When Ti2NbN3 (titanium niobium nitride) (#139) is calculated with LDA, the electronic DOS in a window of about ±0.2 eV centered on the Fermi energy is 0.416 states/eV per atom.
We ran SevenNet-0 (machine-learned potential) on Ba4Zr3PbO12 (barium zirconium lead oxide) (#229) and found that its K0 is 136 GPa.